## monoclinic ZrTi$_{5}$C$_{6}$ in C2/m, (010)-oriented surface, 4.6 Å film
HSE results
N(E) within ~0.2 eV of E$_{F}$: 0.389 states/eV per atom

## monoclinic Sc$_{2}$Co$_{2}$Si in C2/c, (100)-oriented surface, 12.7 Å film
HSE12s results
N(E) within ~0.2 eV of E$_{F}$: 0.632 states/eV per atom

## URuB4 in Cmmm, (010) surface, 4.7 Å film
PBEsol+SOC results
N(E) within ~0.2 eV of E$_{F}$: 1.111 states/eV per atom

## hexagonal LaZnSi in P$\bar{6}$m2, (11$\bar{2}$0)-oriented surface, 16.7 Å film
r²SCAN results
N(E) within ~0.2 eV of E$_{F}$: 0.755 states/eV per atom

## ScPd5Zn4 in P4/mmm, (110) surface, 6.7 Å film
r²SCAN results
N(E) within ~0.2 eV of E$_{F}$: 0.348 states/eV per atom

## TiVW in P4/nmm, (100) surface, 6.2 Å film
HSE results
N(E) within ~0.2 eV of E$_{F}$: 0.790 states/eV per atom

## TiPd3Zn2 in P4/mmm
HSE03 results
N(E) within ~0.2 eV of E$_{F}$: 0.302 states/eV per atom
spin polarisation of the electronic states near the Fermi level: 26.71 %
largest on-site spin moment: 0.761 μB

## WIr2Al8 in Immm, (001) surface, 5.5 Å film
HSE results
N(E) within ~0.2 eV of E$_{F}$: 0.434 states/eV per atom

## BaCo2N2 in I4/mcm, (101) surface, 5.0 Å film
r²SCAN results
remark: doubtful
N(E) within ~0.2 eV of E$_{F}$: 0.680 states/eV per atom

## rhombohedral YNi$_{2}$In in R$\bar{3}$m, (11$\bar{2}$0)-oriented surface, 8.8 Å film
HLE17 results
N(E) within ~0.2 eV of E$_{F}$: 0.754 states/eV per atom

## hexagonal Mg$_{3}$Y$_{3}$Zn$_{2}$Al in P$\bar{6}$2m, (10$\bar{1}$0)-oriented surface, 19.7 Å film
GGA-PBEsol results
N(E) within ~0.2 eV of E$_{F}$: 0.795 states/eV per atom

## RhCo in I41/amd, (100) surface, 3.6 Å film
HSE results
N(E) within ~0.2 eV of E$_{F}$: 0.477 states/eV per atom
spin polarisation of the electronic states near the Fermi level: -41.30 %
largest on-site spin moment: 2.208 μB

## tetragonal CoAgAl$_{2}$ in I$\bar{4}$m2
r2SCAN+rVV10 results
N(E) within ~0.2 eV of E$_{F}$: 0.369 states/eV per atom
mean Fermi speed: 5.188 10⁵ m/s

## Ba2CoN2 in I4/mmm
PBEsol+SOC results
N(E) within ~0.2 eV of E$_{F}$: 0.614 states/eV per atom
largest on-site spin moment: 0.790 μB
magnitude of the largest atomic orbital magnetic moment: 0.007 μB

## Ti3RhPt2 in P4/mmm, (101) surface, 10.9 Å film
HSE results
N(E) within ~0.2 eV of E$_{F}$: 0.529 states/eV per atom

## Ba2Mg6In in C2/m, (100) surface, 21.2 Å film
GGA-PBEsol results
remark: doubtful
N(E) within ~0.2 eV of E$_{F}$: 0.669 states/eV per atom

## rhombohedral ScHf$_{2}$Zr$_{4}$ in R$\bar{3}$m, (0001)-oriented surface, 17.9 Å film
r2SCAN+SOC results
N(E) within ~0.2 eV of E$_{F}$: 1.098 states/eV per atom

## Zr2NbIn in P4/mmm, (110) surface, 5.0 Å film
r²SCAN results
N(E) within ~0.2 eV of E$_{F}$: 1.188 states/eV per atom

## rhombohedral cobalt metal in R$\bar{3}$m, (0001)-oriented surface, 6.7 Å film
r²SCAN results
N(E) within ~0.2 eV of E$_{F}$: 0.778 states/eV per atom
largest on-site spin moment: 2.110 μB

## monoclinic HfZrCoSi$_{2}$ in C2/m, (010)-oriented surface, 5.8 Å film
BEEF-vdW results
N(E) within ~0.2 eV of E$_{F}$: 0.973 states/eV per atom

## monoclinic Nb$_{2}$VSe$_{4}$ in C2/m, (010)-oriented surface, 8.6 Å film
BEEF-vdW results
remark: not the ground state
N(E) within ~0.2 eV of E$_{F}$: 0.517 states/eV per atom
spin polarisation of the electronic states near the Fermi level: 40.12 %
largest on-site spin moment: 2.313 μB

## CaNiGa2 in Cmcm, (001) surface, 6.9 Å film
r2SCAN+rVV10 results
remark: doubtful
N(E) within ~0.2 eV of E$_{F}$: 0.459 states/eV per atom

## MgAgSn in F-43m, (110) surface, 18.2 Å film
HSE results
N(E) within ~0.2 eV of E$_{F}$: 0.337 states/eV per atom

## cubic MgYPdAu in F$\bar{4}$3m, (110)-oriented surface, 11.9 Å film
HSE results
N(E) within ~0.2 eV of E$_{F}$: 0.547 states/eV per atom

## Hf2NbAg in P4/mmm, (110) surface, 4.8 Å film
HSE results
N(E) within ~0.2 eV of E$_{F}$: 1.049 states/eV per atom

## RuIr2Co in P4/mmm, (110) surface, 3.8 Å film
optPBE-vdW results
N(E) within ~0.2 eV of E$_{F}$: 1.810 states/eV per atom
spin polarisation of the electronic states near the Fermi level: -18.19 %
largest on-site spin moment: 1.300 μB

## orthorhombic Ba$_{3}$Sr in Cmcm
vdW-DF-cx results
N(E) within ~0.2 eV of E$_{F}$: 0.861 states/eV per atom

## CaHg, slab model of the (110) surface, about 10 Å thick
r²SCAN results
N(E) within ~0.2 eV of E$_{F}$: 0.702 states/eV per atom

## cubic ScZrRuIr in F$\bar{4}$3m
OFR2 results
N(E) within ~0.2 eV of E$_{F}$: 0.266 states/eV per atom

## tetragonal MgMnCu$_{2}$S$_{4}$ in I$\bar{4}$2m, (100)-oriented surface, 5.3 Å film
LDA results
N(E) within ~0.2 eV of E$_{F}$: 0.288 states/eV per atom
spin polarisation of the electronic states near the Fermi level: 99.99 %
largest on-site spin moment: 3.112 μB

## rhombohedral Sc$_{4}$Pt$_{3}$Ga in R$\bar{3}$m, (11$\bar{2}$0)-oriented surface, 11.6 Å film
TASK results
N(E) within ~0.2 eV of E$_{F}$: 0.495 states/eV per atom

## tetragonal gadolinium ditelluride in P4/nmm, (100)-oriented surface, 11.0 Å film
r²SCAN results
remark: doubtful
N(E) within ~0.2 eV of E$_{F}$: 0.330 states/eV per atom
spin polarisation of the electronic states near the Fermi level: 9.23 %